Relaxed structures from a DFT study of these cases:
- an N vacancy with added 2 H near the interface of Al2O3 on GaN(0001)
- an N vacancy near the interface of Al2O3 on GaN(0001)

They can include metastable forms and reference structures, such as a clean host or a free molecule. Learned potentials proposed many of the starting structures, and made any amorphous part.

A periodic cell (Al52Ga75H6N74O79, charge +2, net moment 1 μB), relaxed in r2SCAN:
286
Lattice="11.4785 0 0 -0.4415 11.47 0 -0.3313 -0.3754 23.6772" pbc="T T T"
N 2.519 4.006 0.067
N 6.992 8.461 0.149
N 0.807 10.122 0.053
N 6.543 0.145 0.235
N 0.307 1.71 0.2
N 8.699 2.509 0.16
N 10.973 4.806 0.155
N 4.715 6.261 0.191
N 3.909 9.367 0.185
H 8.232 5.843 0.314
N 1.685 7.077 0.267
N 10.096 7.901 0.309
N 9.139 10.906 0.291
Ga 5.128 1.433 0.683
Ga 2.143 2.2 0.713
Ga 10.474 3.038 0.826
Ga 7.223 3.716 0.766
Ga 4.295 4.447 0.756
Ga 1.258 5.252 0.832
Ga 3.467 7.591 0.848
Ga 5.674 9.791 0.84
Ga 2.553 10.638 0.766
Ga 10.961 11.353 0.817
Ga 8.287 0.732 0.889
Ga 9.739 6.103 0.894
Ga 6.486 6.7 0.861
Ga 0.391 8.408 0.873
Ga 8.692 9.092 0.914
N 5.189 1.437 2.659
N 2.113 2.202 2.675
N 7.4 3.721 2.716
N 4.314 4.478 2.709
N 2.551 10.622 2.718
N 10.955 11.378 2.749
N 8.289 0.693 2.796
N 10.504 2.98 2.751
N 1.242 5.266 2.76
N 9.644 6.03 2.804
N 6.542 6.78 2.773
N 3.446 7.562 2.772
N 0.367 8.339 2.791
N 8.729 9.091 2.821
N 5.661 9.842 2.762
Ga 6.508 0.178 3.386
Ga 3.433 0.937 3.359
Ga 0.36 1.697 3.383
Ga 8.737 2.476 3.412
Ga 5.63 3.204 3.37
Ga 2.555 3.97 3.382
Ga 10.965 4.749 3.434
Ga 7.862 5.496 3.399
Ga 4.757 6.259 3.388
Ga 1.681 7.047 3.424
Ga 10.076 7.826 3.441
Ga 6.968 8.573 3.441
Ga 3.877 9.356 3.396
Ga 0.805 10.124 3.427
Ga 9.184 10.887 3.425
N 6.518 0.175 5.324
N 3.427 0.933 5.307
N 0.349 1.689 5.328
N 8.742 2.464 5.349
N 5.644 3.216 5.31
N 2.544 3.979 5.329
N 7.856 5.511 5.332
N 4.762 6.282 5.324
N 3.872 9.353 5.334
N 10.949 4.745 5.366
N 1.667 7.04 5.358
N 10.066 7.811 5.37
N 6.97 8.584 5.366
N 0.787 10.105 5.357
N 9.184 10.878 5.359
Ga 4.317 4.492 5.949
Ga 11.391 -0.088 6.009
Ga 8.286 0.674 5.986
Ga 5.187 1.438 5.967
Ga 2.106 2.195 5.988
Ga 10.512 2.957 6.002
Ga 7.408 3.731 5.978
Ga 1.232 5.257 6.01
Ga 9.617 6.022 5.993
Ga 6.534 6.79 5.971
Ga 3.436 7.564 5.97
Ga 0.352 8.322 6.013
Ga 8.746 9.093 6.005
Ga 5.636 9.867 5.984
Ga 2.547 10.625 5.988
N 8.288 0.663 7.93
N 5.174 1.442 7.904
N 2.095 2.191 7.94
N 10.516 2.946 7.949
N 7.41 3.732 7.918
N 4.316 4.504 7.881
N 9.605 6.016 7.932
N 6.54 6.81 7.906
N 3.426 7.569 7.908
N 8.761 9.088 7.943
N 5.631 9.88 7.922
N 2.529 10.619 7.927
N -0.08 -0.106 7.954
N 1.218 5.255 7.968
N 0.347 8.307 7.955
Ga 5.63 3.222 8.519
Ga 2.571 3.972 8.542
Ga 4.767 6.296 8.496
Ga 6.974 8.613 8.534
Ga 3.862 9.358 8.549
Ga 6.508 0.201 8.579
Ga 3.422 0.918 8.583
Ga 0.342 1.658 8.626
Ga 8.736 2.444 8.553
Ga 10.904 4.742 8.587
Ga 7.839 5.523 8.569
Ga 1.678 7.051 8.586
Ga 10.063 7.785 8.596
Ga 0.786 10.079 8.623
Ga 9.191 10.877 8.596
N 5.621 3.238 10.447
N 4.775 6.318 10.414
N 6.476 0.257 10.527
N 3.393 0.906 10.533
N 8.739 2.447 10.486
N 2.6 3.967 10.494
N 7.805 5.527 10.527
N 10.061 7.751 10.543
N 6.98 8.663 10.463
N 3.849 9.371 10.482
N 9.209 10.886 10.539
N 0.33 1.621 10.608
N 10.874 4.738 10.557
N 1.696 7.022 10.565
N 0.79 10.013 10.583
Ga 7.389 3.711 11.041
Ga 1.225 5.206 10.995
Ga 2.108 2.196 11.146
Ga 10.476 2.921 11.136
Ga 4.372 4.555 11.057
Ga 6.502 6.864 11.076
Ga 3.486 7.587 11.084
Ga 8.767 9.109 11.094
Ga 5.624 9.925 11.069
Ga 8.275 0.669 11.193
Ga 5.116 1.515 11.181
Ga 0.333 8.229 11.246
Ga 2.528 10.595 11.206
Ga 9.533 6.016 11.26
Ga -0.517 11.264 11.307
H 8.318 0.623 12.728
O 1.127 4.998 12.827
O 6.565 7.38 12.845
O 7.314 3.327 12.859
O 4.818 4.798 12.891
O 3.889 7.526 12.887
O 9.064 8.971 12.927
O 5.319 10.023 12.881
O 4.672 1.974 12.976
O 1.826 2.392 12.975
O 10.421 2.988 13.08
O 9.028 6.139 13.117
O 0.217 7.834 13.145
O -0.258 10.7 13.112
O 2.54 10.8 13.086
Al 8.128 7.675 13.648
Al 5.616 3.321 13.719
Al 0.571 3.535 13.752
Al 5.287 8.415 13.794
Al 8.75 2.89 13.861
Al 4.063 6.075 13.886
Al 0.869 6.37 13.899
Al 4.138 10.917 13.955
Al 10.566 9.188 14.06
Al 2.968 2.319 14.341
Al 1.135 11.072 14.317
O 2.459 6.186 14.722
O 8.691 1.339 14.769
O -0.257 5.269 14.831
O 6.953 8.634 14.845
O 4.125 3.592 14.929
Al 9.383 5.74 14.86
O 5.577 0.478 14.991
O 4.258 9.439 14.977
O 8.968 4.047 15.134
O 5.065 6.856 15.09
O 9.626 7.631 15.081
O 0.479 0.736 15.223
O 3.123 0.695 15.167
O 6.662 2.975 15.193
O 0.693 9.54 15.234
O 9.45 10.255 15.235
O 1.449 3.101 15.284
Al 10.196 0.51 15.368
Al 7.05 1.191 15.572
O 7.559 5.98 15.692
Al 7.943 9.671 15.91
Al 6.489 7.342 16.116
Al 7.457 4.238 16.21
Al 2.508 6.544 16.442
Al 4.529 0.858 16.471
Al 0.692 2.034 16.59
Al 4.251 3.961 16.63
Al -0.065 5.185 16.615
O 7.244 11.106 16.559
Al 4.104 9.207 16.663
O 10.376 1.537 16.802
O 0.788 6.712 16.782
Al 9.551 7.637 16.941
O 2.674 8.23 16.869
Al 0.946 8.878 16.856
O 9.802 5.872 16.971
O 7.944 8.323 17.085
O 6.158 1.477 17.197
O 5.85 4.532 17.224
O 3.809 2.374 17.254
O 3.168 5.207 17.388
O 5.351 8.097 17.367
O 0.144 3.67 17.475
O 10.718 8.843 17.463
O 4.008 10.789 17.477
O 8.507 3.836 17.71
Al 9.51 2.445 17.987
Al 7.117 0.367 18.057
O 1.534 1.445 18.137
O 1.508 9.809 18.449
Al 9.098 5.358 18.607
O 8.476 1.18 18.744
Al 3.201 2.295 18.9
Al 5.76 4.653 18.972
O 9.549 7.141 19.123
Al 5.052 7.709 19.061
Al 10.282 9.371 19.094
Al 1.538 -0.036 19.159
Al 0.306 3.494 19.348
O 5.907 10.827 19.287
O -0.638 11.076 19.256
O 2.135 3.692 19.383
Al 2.888 5.343 19.362
O 4.621 6.029 19.365
O 1.625 6.649 19.443
O 8.69 10.137 19.427
Al 4.084 10.67 19.363
O 10.53 2.24 19.458
O 10.691 4.962 19.453
O 3.734 8.835 19.461
O 3.379 0.604 19.595
O 7.439 5.134 19.555
Al 1.906 8.456 19.645
Al 9.855 0.534 19.671
O 4.809 3.302 19.671
Al -0.251 6.676 19.83
Al 7.103 9.701 19.879
O 6.498 8.091 19.951
O 0.054 8.499 20.071
H 8.194 7.011 20.603
O 1.556 -0.261 21.118
Al 7.429 4.371 21.133
O 6.911 2.602 21.269
O 0.522 3.631 21.311
O 3.056 5.154 21.301
O 3.973 10.654 21.34
O 9.297 0.646 21.42
O 3.39 2.298 21.543
O 2.007 8.671 21.466
Al 5.14 3.01 21.554
O 9.047 3.848 21.612
O 10.833 6.34 21.591
O 8.116 7.038 21.588
Al 3.135 0.47 21.674
O 5.803 4.829 21.655
O 4.809 7.664 21.746
O 7.21 9.772 21.659
Al 2.217 3.66 21.849
O 10.056 9.322 21.778
Al 0.479 9.64 21.793
Al 6.591 8.085 21.913
Al 8.458 2.13 21.992
Al 10.653 4.567 21.957
Al 4.458 5.933 22.021
Al 3.637 9.028 22.004
Al 9.745 7.588 22.183
Al 8.749 10.48 22.154
H 6.241 -0.294 22.894
H -0.032 1.321 22.856
H 1.351 6.732 22.925
N 3.066 0.512 23.644
N 5.214 2.802 23.595

A periodic cell (Al52Ga75H6N74O79, charge +2, net moment 1 μB), relaxed in r2SCAN:
286
Lattice="11.4785 0 0 -0.4415 11.47 0 -0.3313 -0.3754 23.6772" pbc="T T T"
N 0.788 10.11 0.028
N 8.718 2.498 0.11
N 2.529 3.998 0.057
N 10.991 4.776 0.098
N 6.535 0.186 0.219
N 0.312 1.699 0.184
N 4.671 6.273 0.175
N 1.65 7.074 0.243
N 6.956 8.533 0.169
N 3.897 9.375 0.179
H 8.355 5.548 0.313
N 10.056 7.867 0.3
N 9.144 10.889 0.277
H 7.258 5.453 0.389
Ga 5.113 1.457 0.679
Ga 2.14 2.196 0.699
Ga 2.534 10.641 0.742
Ga 10.477 3.021 0.787
Ga 7.237 3.506 0.796
Ga 4.281 4.465 0.771
Ga 1.266 5.238 0.797
Ga 3.415 7.61 0.827
Ga 0.357 8.408 0.845
Ga 5.646 9.859 0.831
Ga 10.958 11.349 0.799
Ga 8.301 0.716 0.856
Ga 9.849 6.077 0.913
Ga 6.307 6.906 0.914
Ga 8.679 9.093 0.914
N 5.181 1.455 2.659
N 2.106 2.211 2.665
N 10.498 2.987 2.724
N 7.391 3.74 2.692
N 4.3 4.5 2.72
N 1.227 5.273 2.735
N 2.538 10.633 2.702
N 10.948 11.384 2.735
N 8.283 0.708 2.772
N 9.637 6.036 2.798
N 6.509 6.809 2.788
N 3.427 7.575 2.756
N 0.351 8.346 2.77
N 8.718 9.103 2.822
N 5.645 9.867 2.759
Ga 6.502 0.199 3.382
Ga 3.423 0.944 3.352
Ga 0.354 1.701 3.37
Ga 8.741 2.483 3.403
Ga 5.61 3.221 3.372
Ga 2.538 3.978 3.377
Ga 10.963 4.742 3.431
Ga 7.846 5.518 3.381
Ga 4.722 6.275 3.409
Ga 1.663 7.055 3.411
Ga 10.066 7.844 3.439
Ga 3.861 9.371 3.387
Ga 0.796 10.13 3.415
Ga 9.18 10.901 3.416
Ga 6.955 8.609 3.451
N 6.515 0.189 5.318
N 3.422 0.942 5.3
N 0.344 1.698 5.316
N 8.738 2.477 5.335
N 5.64 3.23 5.304
N 2.536 3.988 5.322
N 7.848 5.524 5.311
N 4.75 6.295 5.333
N 1.659 7.047 5.346
N 3.864 9.363 5.325
N 0.781 10.113 5.347
N 10.944 4.752 5.358
N 10.06 7.819 5.363
N 6.963 8.599 5.369
N 9.181 10.89 5.35
Ga 11.389 -0.079 6.006
Ga 8.284 0.685 5.981
Ga 5.182 1.449 5.964
Ga 2.1 2.203 5.985
Ga 10.51 2.963 6
Ga 7.405 3.744 5.971
Ga 4.307 4.501 5.95
Ga 1.228 5.267 6.01
Ga 9.611 6.03 5.986
Ga 6.527 6.802 5.97
Ga 3.424 7.578 5.973
Ga 0.347 8.33 6.009
Ga 8.744 9.105 6.004
Ga 5.626 9.88 5.982
Ga 2.541 10.636 5.986
N -0.078 -0.095 7.95
N 8.29 0.671 7.921
N 5.174 1.451 7.899
N 2.094 2.2 7.934
N 10.518 2.953 7.945
N 7.412 3.742 7.906
N 4.313 4.512 7.878
N 9.605 6.023 7.922
N 6.54 6.816 7.9
N 3.425 7.577 7.907
N 0.347 8.315 7.949
N 8.763 9.096 7.937
N 5.63 9.886 7.916
N 2.53 10.629 7.924
N 1.218 5.262 7.966
Ga 8.736 2.453 8.55
Ga 5.633 3.233 8.515
Ga 2.571 3.976 8.549
Ga 4.766 6.303 8.498
Ga 6.975 8.619 8.529
Ga 6.51 0.207 8.571
Ga 3.421 0.93 8.587
Ga 0.347 1.667 8.634
Ga 10.904 4.75 8.587
Ga 7.841 5.53 8.569
Ga 1.677 7.059 8.588
Ga 10.065 7.791 8.596
Ga 3.861 9.367 8.552
Ga 0.788 10.087 8.623
Ga 9.193 10.885 8.594
N 5.63 3.249 10.435
N 4.78 6.321 10.413
N 6.488 0.253 10.513
N 3.398 0.92 10.534
N 8.742 2.454 10.478
N 2.603 3.971 10.5
N 7.814 5.533 10.521
N 10.07 7.755 10.541
N 6.988 8.665 10.454
N 3.854 9.376 10.484
N 9.216 10.891 10.534
N 0.344 1.632 10.618
N 10.879 4.744 10.555
N 1.7 7.03 10.562
N 0.799 10.021 10.58
Ga 7.393 3.718 11.045
Ga 1.23 5.215 10.996
Ga 10.479 2.927 11.135
Ga 4.378 4.557 11.066
Ga 6.51 6.867 11.074
Ga 3.491 7.589 11.09
Ga 8.773 9.112 11.094
Ga 5.634 9.923 11.064
Ga 8.28 0.674 11.185
Ga 5.138 1.517 11.171
Ga 2.12 2.207 11.186
Ga 0.341 8.238 11.25
Ga 2.537 10.609 11.207
Ga 9.538 6.021 11.267
Ga -0.511 11.272 11.305
H 8.323 0.637 12.719
O 1.138 5.02 12.825
O 6.582 7.38 12.838
O 4.755 1.93 12.949
O 7.318 3.346 12.861
O 4.797 4.781 12.903
O 3.888 7.51 12.89
O 9.076 8.968 12.923
O 5.343 9.999 12.878
O 1.824 2.428 13.022
O 10.41 2.992 13.069
O 9.039 6.137 13.12
O -0.247 10.71 13.102
O 2.559 10.828 13.087
O 0.235 7.852 13.153
Al 5.609 3.298 13.718
Al 8.143 7.673 13.65
Al 0.528 3.581 13.769
Al 5.3 8.388 13.8
Al 8.741 2.877 13.857
Al 4.048 6.065 13.905
Al 0.868 6.379 13.911
Al 4.168 10.896 13.932
Al 10.576 9.194 14.061
Al 1.143 11.121 14.303
Al 2.868 2.366 14.464
O 8.675 1.325 14.765
O -0.264 5.233 14.797
O 2.447 6.194 14.753
O 4.107 3.586 14.948
Al 9.369 5.731 14.877
O 6.972 8.619 14.851
O 5.55 0.458 15.007
O 4.254 9.419 14.968
O 8.979 4.018 15.137
O 5.085 6.853 15.073
O 9.668 7.624 15.085
O 3.065 0.73 15.209
O 0.447 0.768 15.196
O 6.652 2.953 15.197
O 0.731 9.606 15.229
O 9.459 10.24 15.227
O 1.38 3.139 15.34
Al 10.171 0.496 15.37
Al 7.036 1.165 15.582
O 7.555 5.949 15.652
Al 7.967 9.642 15.93
Al 6.513 7.318 16.114
Al 7.465 4.212 16.212
Al 4.511 0.835 16.482
Al 2.45 6.505 16.491
Al 0.648 1.986 16.622
Al -0.095 5.067 16.585
O 7.253 11.083 16.561
Al 4.288 3.952 16.655
Al 4.094 9.164 16.654
O 10.352 1.449 16.845
O 9.781 5.822 16.914
O 0.77 6.523 16.883
O 2.619 8.218 16.871
Al 0.995 9.078 16.88
Al 9.639 7.617 16.971
O 7.991 8.277 17.079
O 6.148 1.439 17.207
O 5.881 4.516 17.24
O 3.809 2.364 17.26
O 3.213 5.201 17.414
O 5.353 8.066 17.358
O 10.782 8.895 17.432
O 0.042 3.582 17.507
O 3.987 10.753 17.468
O 8.505 3.807 17.715
Al 9.525 2.43 18.011
Al 7.128 0.344 18.071
O 1.525 1.423 18.151
O 1.558 9.85 18.482
Al 9.103 5.361 18.564
O 8.475 1.166 18.76
Al 3.229 2.294 18.916
Al 5.828 4.631 19
O 9.687 7.189 18.983
Al 5.08 7.678 19.059
Al 10.277 9.319 19.092
Al 1.53 -0.029 19.21
O 5.91 10.762 19.261
O -0.637 11.038 19.297
Al 0.296 3.464 19.367
O 2.129 3.675 19.385
Al 2.923 5.316 19.363
O 4.657 6.004 19.402
O 8.689 10.111 19.404
Al 4.09 10.647 19.356
O 10.525 2.212 19.501
O 10.665 4.94 19.479
O 7.475 5.248 19.481
O 1.659 6.629 19.473
O 3.752 8.8 19.459
O 3.396 0.603 19.608
Al 1.936 8.437 19.648
Al 9.849 0.504 19.686
O 4.813 3.311 19.654
Al -0.214 6.665 19.805
Al 7.114 9.654 19.872
O 6.515 8.046 19.964
O 0.094 8.504 20.077
O 1.573 -0.282 21.135
Al 7.602 5.151 21.225
O 6.71 2.085 21.326
O 0.517 3.616 21.311
O 3.083 5.12 21.3
O 3.979 10.624 21.332
O 9.297 0.64 21.427
Al 5.228 2.955 21.492
O 2.024 8.641 21.474
O 3.425 2.29 21.552
O 8.878 3.929 21.598
O 5.9 4.801 21.64
O 10.77 6.326 21.558
Al 3.166 0.46 21.656
O 7.24 9.709 21.655
Al 2.233 3.635 21.831
O 7.987 6.799 21.812
O 4.826 7.632 21.765
O 10.008 9.239 21.761
Al 0.465 9.587 21.755
Al 8.313 2.142 21.89
Al 10.593 4.536 21.877
Al 6.614 8.032 21.899
Al 4.495 5.891 21.989
Al 3.653 9.002 21.993
Al 8.754 10.468 22.131
Al 9.614 7.51 22.15
H -0.038 1.306 22.839
H 6.228 -0.222 22.874
H 1.324 6.734 22.9
N 3.072 0.517 23.639
N 5.225 2.862 23.649

A periodic cell (Al52Ga75H6N74O79, net moment 1 μB), relaxed in r2SCAN:
286
Lattice="11.4785 0 0 -0.4415 11.47 0 -0.3313 -0.3754 23.6772" pbc="T T T"
N 0.785 10.107 0.034
N 8.755 2.427 0.104
N 2.546 4.009 0.075
N 11.03 4.785 0.139
N 6.531 0.191 0.234
N 0.332 1.696 0.198
H 8.571 5.019 0.212
N 4.647 6.318 0.199
N 6.933 8.58 0.167
N 3.885 9.388 0.198
N 1.645 7.087 0.266
N 10.05 7.853 0.302
N 9.151 10.872 0.292
H 6.879 5.367 0.463
Ga 5.136 1.486 0.671
Ga 2.154 2.209 0.703
Ga 7.334 3.706 0.683
Ga 2.527 10.649 0.748
Ga 10.477 3.03 0.776
Ga 4.323 4.491 0.756
Ga 1.265 5.251 0.815
Ga 3.421 7.614 0.842
Ga 0.33 8.39 0.849
Ga 5.645 9.861 0.839
Ga 10.956 11.349 0.804
Ga 8.302 0.719 0.856
Ga 9.639 6.028 0.863
Ga 6.453 6.835 0.894
Ga 8.666 9.069 0.909
N 5.179 1.466 2.663
N 2.109 2.22 2.675
N 10.501 2.991 2.728
N 7.399 3.746 2.681
N 4.309 4.511 2.721
N 2.532 10.644 2.714
N 10.947 11.391 2.746
N 8.284 0.709 2.782
N 1.236 5.28 2.757
N 9.632 6.038 2.805
N 6.487 6.843 2.835
N 3.412 7.592 2.779
N 0.343 8.354 2.783
N 8.711 9.106 2.829
N 5.636 9.884 2.775
Ga 3.428 0.956 3.347
Ga 5.639 3.238 3.338
Ga 6.5 0.212 3.374
Ga 0.35 1.714 3.361
Ga 8.727 2.503 3.376
Ga 2.552 3.99 3.369
Ga 10.953 4.76 3.408
Ga 7.831 5.532 3.358
Ga 4.726 6.295 3.397
Ga 1.656 7.064 3.412
Ga 10.053 7.829 3.42
Ga 3.858 9.381 3.387
Ga 0.79 10.133 3.413
Ga 9.174 10.901 3.407
Ga 6.943 8.614 3.451
N 6.513 0.199 5.324
N 3.421 0.949 5.307
N 0.345 1.704 5.321
N 8.738 2.482 5.333
N 5.64 3.238 5.299
N 2.538 3.993 5.328
N 7.843 5.531 5.319
N 4.74 6.301 5.344
N 3.861 9.372 5.337
N 10.944 4.757 5.359
N 1.654 7.055 5.359
N 10.056 7.826 5.365
N 6.961 8.614 5.385
N 0.78 10.119 5.355
N 9.181 10.896 5.355
Ga 4.31 4.507 5.939
Ga 11.386 -0.071 5.998
Ga 8.284 0.695 5.968
Ga 5.182 1.463 5.953
Ga 2.1 2.211 5.977
Ga 10.507 2.971 5.986
Ga 7.404 3.752 5.954
Ga 1.224 5.27 5.999
Ga 9.606 6.034 5.97
Ga 6.523 6.809 5.955
Ga 3.421 7.583 5.968
Ga 0.339 8.335 6.002
Ga 8.742 9.11 5.995
Ga 5.625 9.891 5.978
Ga 2.539 10.644 5.982
N 8.289 0.677 7.92
N 5.172 1.458 7.9
N 2.093 2.205 7.937
N 10.516 2.957 7.945
N 7.411 3.746 7.906
N 4.311 4.516 7.881
N 9.605 6.028 7.922
N 6.537 6.822 7.902
N 3.422 7.584 7.914
N 8.762 9.101 7.941
N 5.626 9.893 7.921
N 2.528 10.636 7.929
N -0.079 -0.089 7.953
N 1.216 5.266 7.969
N 0.344 8.32 7.952
Ga 8.734 2.459 8.541
Ga 5.632 3.239 8.508
Ga 2.57 3.982 8.543
Ga 4.765 6.307 8.491
Ga 6.973 8.624 8.52
Ga 3.859 9.373 8.548
Ga 6.509 0.213 8.562
Ga 3.42 0.937 8.582
Ga 0.346 1.673 8.627
Ga 10.902 4.754 8.578
Ga 7.839 5.535 8.557
Ga 1.674 7.063 8.582
Ga 10.062 7.794 8.589
Ga 0.786 10.091 8.617
Ga 9.191 10.89 8.586
N 5.628 3.254 10.435
N 4.778 6.323 10.415
N 6.487 0.255 10.51
N 3.397 0.925 10.535
N 8.74 2.457 10.477
N 2.601 3.974 10.502
N 7.812 5.537 10.52
N 10.068 7.757 10.542
N 6.986 8.67 10.453
N 3.853 9.38 10.486
N 9.214 10.893 10.533
N 0.343 1.635 10.621
N 10.876 4.747 10.554
N 1.697 7.032 10.564
N 0.799 10.023 10.58
Ga 7.391 3.723 11.042
Ga 1.226 5.217 10.994
Ga 10.476 2.93 11.133
Ga 4.375 4.56 11.066
Ga 6.509 6.872 11.067
Ga 3.489 7.592 11.086
Ga 8.771 9.114 11.09
Ga 5.632 9.928 11.063
Ga 8.279 0.678 11.178
Ga 5.141 1.52 11.166
Ga 2.12 2.211 11.188
Ga 0.339 8.24 11.249
Ga 2.536 10.614 11.205
Ga 9.536 6.022 11.265
Ga -0.512 11.273 11.3
H 8.318 0.639 12.713
O 1.126 5.018 12.825
O 6.581 7.381 12.834
O 4.773 1.919 12.947
O 7.314 3.353 12.861
O 4.78 4.775 12.912
O 3.886 7.515 12.887
O 9.073 8.964 12.919
O 5.339 10.004 12.88
O 1.83 2.433 13.027
O 10.404 2.99 13.071
O 9.037 6.133 13.124
O -0.249 10.7 13.094
O 2.557 10.829 13.088
O 0.232 7.847 13.156
Al 5.605 3.292 13.727
Al 8.142 7.669 13.652
Al 0.522 3.58 13.776
Al 5.299 8.391 13.802
Al 8.732 2.878 13.86
Al 4.041 6.071 13.905
Al 0.857 6.372 13.918
Al 4.165 10.901 13.94
Al 10.572 9.189 14.063
Al 1.137 11.121 14.298
Al 2.855 2.368 14.488
O 8.667 1.321 14.757
O -0.27 5.222 14.803
O 2.441 6.194 14.75
O 6.97 8.62 14.847
Al 9.36 5.73 14.89
O 5.543 0.462 15.017
O 4.115 3.566 14.967
O 4.254 9.421 14.972
O 8.976 4.014 15.14
O 5.085 6.857 15.064
O 9.665 7.625 15.084
O 3.058 0.727 15.214
O 0.434 0.774 15.169
O 6.656 2.95 15.2
O 0.724 9.613 15.227
O 9.452 10.237 15.217
O 1.376 3.134 15.344
Al 10.162 0.491 15.361
Al 7.033 1.161 15.592
O 7.54 5.94 15.643
Al 7.966 9.636 15.935
Al 6.51 7.316 16.117
Al 7.465 4.206 16.23
Al 4.508 0.835 16.503
Al 2.438 6.497 16.495
Al 0.643 1.965 16.626
Al -0.117 5.052 16.6
O 7.254 11.081 16.559
Al 4.3 3.944 16.68
Al 4.087 9.158 16.662
O 10.344 1.422 16.84
O 2.604 8.216 16.848
O 9.761 5.82 16.899
O 0.76 6.501 16.884
Al 0.992 9.095 16.885
Al 9.639 7.613 16.99
O 7.984 8.262 17.068
O 6.156 1.433 17.214
O 3.815 2.359 17.288
O 5.896 4.502 17.271
O 3.222 5.202 17.396
O 5.348 8.059 17.352
O 10.779 8.901 17.425
O 0.006 3.546 17.488
O 3.99 10.748 17.466
O 8.516 3.803 17.715
Al 9.562 2.439 18.009
Al 7.146 0.346 18.082
O 1.512 1.39 18.121
O 1.559 9.849 18.474
Al 9.103 5.357 18.578
O 8.494 1.178 18.751
Al 3.298 2.317 18.981
Al 5.846 4.629 19.048
O 9.689 7.196 18.961
Al 5.082 7.676 19.066
Al 10.277 9.312 19.1
Al 1.535 -0.026 19.206
O 2.136 3.68 19.339
O 8.681 10.107 19.343
O 5.916 10.765 19.261
O -0.632 11.024 19.305
Al 0.309 3.473 19.374
O 10.706 4.96 19.396
Al 2.935 5.316 19.377
O 4.662 6 19.373
O 3.75 8.802 19.427
Al 4.095 10.643 19.367
O 10.554 2.205 19.499
O 7.501 5.23 19.517
O 1.676 6.632 19.464
O 3.402 0.595 19.593
Al 9.858 0.5 19.681
O 4.821 3.301 19.668
Al 1.941 8.438 19.652
Al -0.206 6.659 19.799
Al 7.124 9.652 19.872
O 6.519 8.05 19.953
O 0.104 8.49 20.062
O 1.577 -0.287 21.129
O 6.744 2.121 21.303
O 0.535 3.651 21.296
O 3.098 5.117 21.294
Al 7.621 5.125 21.286
O 3.972 10.617 21.327
O 9.309 0.617 21.409
O 3.394 2.286 21.512
O 10.757 6.308 21.536
O 2.028 8.646 21.471
Al 5.248 2.958 21.565
O 8.938 3.904 21.563
O 5.886 4.814 21.614
O 7.259 9.711 21.641
Al 3.159 0.458 21.676
O 4.818 7.641 21.743
O 10.013 9.234 21.735
O 7.988 6.807 21.799
Al 0.466 9.588 21.771
Al 8.34 2.13 21.909
Al 2.239 3.647 21.867
Al 6.614 8.037 21.922
Al 10.616 4.528 21.958
Al 4.49 5.902 22.043
Al 3.652 9.003 22.024
Al 9.614 7.499 22.164
Al 8.764 10.463 22.154
H 6.233 -0.223 22.89
H -0.022 1.298 22.854
H 1.326 6.74 22.923
N 3.075 0.52 23.644
N 5.226 2.844 23.62
